r2SCAN+D3(BJ) run on C7H6FN3O4S2 (P1) (remark: doubtful: the cell isn't fully relaxed) finished: direction-averaged hole mass mh (harmonic mean) = 5.893 m₀
DFT-r2SCAN run on HgLiRbTe₂ (#119) finished: direction-averaged hole mass mh (harmonic mean) = 0.296 m₀, G_Hill = 9.88 GPa, Hill-averaged Young's modulus = 25.49 GPa, C11 = 46.51 GPa, C12 = 6.09 GPa
rVV10 run on C₂₂H₃₂S₄ (#2) finished: direction-averaged hole mass mh (harmonic mean) = 1.923 m₀, G_Hill = 4.47 GPa, Hill-averaged Young's modulus = 12.16 GPa, Voigt-Reuss-Hill Poisson ratio ν_VRH = 0.359
DFT (LDA) run on SnAu₂S₂Se (#36) (remark: doubtful) finished: direction-averaged hole mass mh (harmonic mean) = 0.605 m₀
AM05 run on B₂CSe (#122) finished: direction-averaged hole mass mh (harmonic mean) = 0.343 m₀
DFT-r2SCAN run on BiMgKCl₆ (#149), under 3 GPa pressure finished: direction-averaged hole mass mh (harmonic mean) = 2.517 m₀
r2SCAN+D3(BJ)-ATM run on ScY₃O₆ (#146), uniaxial [0001] strain of -1.6% (remark: doubtful) finished: direction-averaged hole mass mh (harmonic mean) = 2.466 m₀
mBJ run on AgKC₂ (#131) finished: direction-averaged hole mass mh (harmonic mean) = 2.027 m₀
DFT (LDA) run on Cd4SSe2Te (I-42m) finished: direction-averaged hole mass mh (harmonic mean) = 0.153 m₀
DFT-r2SCAN run on LiGeBiSe₃ (#156) finished: direction-averaged hole mass mh (harmonic mean) = 0.737 m₀, G_Hill = 15.78 GPa, Hill-averaged Young's modulus = 41.68 GPa, C11 = 84.32 GPa, C12 = 28.76 GPa
SCAN run on AlGa₅P₂As₄ (#25), sheared by +3.6% between the [010] and [001] axes finished: direction-averaged hole mass mh (harmonic mean) = 0.181 m₀, strain energy = 5.537 meV per atom, shear stress = 2.242 GPa
DFT (LDA) run on GaBiSeO₆ (#149), fixed BiGaTeO₆ cell finished: direction-averaged hole mass mh (harmonic mean) = 0.586 m₀